We ran HSE06 on r2SCAN geometries on an O atom (neighbours Zn at 1.87 Å (which has 3 O), Zn at 1.95 Å (3 O), Zn at 1.98 Å (4 O); 3.16 Å from the defect) at an O vacancy with one H 2.0 Å away (charge 0; as H on metal; the missing O was bonded to 4 Zn; the metals nearest to the vacant site are Zn at 1.9 Å, Zn at 1.9 Å, Zn at 2.3 Å, Zn at 2.4 Å and Zn at 3.4 Å) in indium zinc oxide (amorphous, 1 In per 5 Zn) (remark: not checked against measurements; a learned potential made the glass; it may ionize in a larger cell; this form is never the stable one in HSE06) and found that its ¹⁷O isotropic hyperfine coupling constant is -72.3 MHz, its principal ¹⁷O hyperfine coupling constant of smallest magnitude is -60.1 MHz, its intermediate-magnitude principal value of the ¹⁷O hyperfine tensor is -61.2 MHz and its largest-magnitude ¹⁷O A-tensor principal component is -95.5 MHz. We ran r²SCAN on an O atom (neighbours Ga at 1.82 Å (which has 3 O), In at 2.15 Å (5 O), In at 2.20 Å (6 O); 3.65 Å from the defect) at an O vacancy holding one H (charge 0; as H on metal; the missing O was bonded to 1 In, 1 Ga and 2 Zn; nearest metals Zn at 1.9 Å, Ga at 1.9 Å, Zn at 2.4 Å, In at 2.4 Å and Ga at 2.6 Å) in amorphous oxide with a metal composition of In:Ga:Zn = 3:2:1 (remark: not checked against measurements; a learned potential made the glass; this form is never the stable one in HSE06) and found that its ¹⁷O isotropic hyperfine coupling constant is -27.2 MHz, its principal ¹⁷O hyperfine coupling constant of smallest magnitude is -14.5 MHz, its intermediate-magnitude principal value of the ¹⁷O hyperfine tensor is -14.5 MHz and its largest-magnitude ¹⁷O A-tensor principal component is -52.5 MHz. We ran HSE06 on r2SCAN geometries on an O atom (neighbours Ga at 1.79 Å (which has 3 O), Zn at 1.93 Å (4 O), Zn at 2.08 Å (3 O); 2.2 Å from the defect) at an O vacancy holding one H (charge 0; as H on metal; the missing O was bonded to 2 Ga and 2 Zn; nearest metals Zn at 1.7 Å, Zn at 2.0 Å, Ga at 2.2 Å, Ga at 2.4 Å and Zn at 3.4 Å) in am-InGaZnO4 (remark: not checked against measurements; a learned potential made the glass; this form is never the stable one in HSE06) and found that its ¹⁷O isotropic hyperfine coupling constant is -34.0 MHz, its principal ¹⁷O hyperfine coupling constant of smallest magnitude is -18.5 MHz, its intermediate-magnitude principal value of the ¹⁷O hyperfine tensor is -19.5 MHz and its largest-magnitude ¹⁷O A-tensor principal component is -63.8 MHz.